[HSE06] Pt₂YMg (110) surface [P4/mmm], 9.8 Å film: computed band gap = 0.00 eV
[PBEsol] HgCsBrI₂ (010) surface [P2₁/m], 13.4 Å film: computed band gap = 2.28 eV
[r²SCAN+SOC] Fe₂Te [P-3m1], two-dimensional (2D) nanosheet, 1 layer: computed band gap = 0.00 eV
[HISS] RbKSe5 [Cm]: computed band gap = 1.97 eV
[PBEsol] W2C [P-31m]: computed band gap = 0.00 eV [observed: W2C (orthorhombic, Pbcn): band gap 0 eV (metallic, no gap)]
[PBEsol] HfCu₂Se₂S [P2₁/m]: computed band gap = 0.24 eV
[HSE06] Zn₂Hg₂STe₃ (010) surface [Cm], 10.8 Å film: computed band gap = 1.66 eV
[r2SCAN] RbBaBr3 [Pmmn], (100) surface, 7.3 Å film: computed band gap = 4.50 eV